Simulation summary

reaction Mo((CH3)3CN)(N(CH3)2)2* → Mo((CH3)3CN)(N(CH3)2)* + N(CH3)2* on Mo/Si-terminated tetragonal MoSi2(110) by rev-vdW-DF2 (remark: this method puts whole depositions too far uphill) → reaction energy for separately adsorbed reactants and products 0.02 eV
NH$_{3}$-assisted hydrolysis of the Si–O bond in the SiO$_{2}$ cluster model Si(OSiH$_{3}$)$_{3}$-OSiH$_{3}$ in aqueous solution, 3 additional explicit H₂O, etchant at 1 mol L⁻¹, associative reaction path by PBE0-D3(BJ)/SMD//B3LYP-D4 (remark: this method missed its lab check) → Gibbs free energy of activation ΔG‡ at 25 °C for the greatest climb from the reactants or any previously reached minimum 71.7 kJ/mol, base-10 logarithm of the per-bond Eyring rate in s⁻¹ at 25 °C and an etchant concentration of 1 mol L⁻¹ 0.2